* ScSbS$_{3}$ (space group P2$_{1}$/m): an optimally tuned hybrid (PBE-based, with a spin-orbit correction) min. direct gap minus E$_{g}$ (optimally tuned hybrid DFT) 0.38 eV
* struvite-type TlMgAsO$_{4}$·6H$_{2}$O: an optimally tuned hybrid (PBE-based, with a spin-orbit correction) min. direct gap minus E$_{g}$ (optimally tuned hybrid DFT) 0.08 eV
* GaAlN2 (space group P3m1): an optimally tuned hybrid (PBE-based, with a spin-orbit correction) min. direct gap minus E$_{g}$ (optimally tuned hybrid DFT) 0.00 eV
* ScAl3N4 (space group Amm2): an optimally tuned hybrid (PBE-based) min. direct gap minus E$_{g}$ (optimally tuned hybrid DFT) 0.25 eV, tuned percentage of short-range HF exchange 23.2 %, quadratic spread of the Wannier function used to tune the functional 1.52 Å²
* Hg$_{2}$ZnS$_{3}$ (space group Cmc2$_{1}$): an optimally tuned hybrid (PBE-based, with a spin-orbit correction) min. direct gap minus E$_{g}$ (optimally tuned hybrid DFT) 0.00 eV
* Sr3AlAs3 (space group Cmce): an optimally tuned hybrid (PBE-based, with a spin-orbit correction) min. direct gap minus E$_{g}$ (optimally tuned hybrid DFT) 0.00 eV
* Sr2Zn2As3 (space group C2/m): an optimally tuned hybrid (PBE-based, with a spin-orbit correction) min. direct gap minus E$_{g}$ (optimally tuned hybrid DFT) 0.04 eV
* NaCaBO$_{3}$ (space group Pc): an optimally tuned hybrid (PBE-based) min. direct gap minus E$_{g}$ (optimally tuned hybrid DFT) 0.00 eV, tuned percentage of short-range HF exchange 39.0 %, quadratic spread of the Wannier function used to tune the functional 0.95 Å²
* RbSb5S8 (space group Cm): an optimally tuned hybrid (PBE-based, with a spin-orbit correction) min. direct gap minus E$_{g}$ (optimally tuned hybrid DFT) 0.04 eV
* open-framework Si (Si24): an optimally tuned hybrid (PBE-based) min. direct gap minus E$_{g}$ (optimally tuned hybrid DFT) 0.07 eV, tuned percentage of short-range HF exchange 18.8 %, quadratic spread of the Wannier function used to tune the functional 2.23 Å²
* Sr6HfSe8 (space group Fm-3m): an optimally tuned hybrid (PBE-based, with a spin-orbit correction) min. direct gap minus E$_{g}$ (optimally tuned hybrid DFT) 0.00 eV
* InBrF$_{2}$ (space group C2/m): an optimally tuned hybrid (PBE-based, with a spin-orbit correction) min. direct gap minus E$_{g}$ (optimally tuned hybrid DFT) 0.13 eV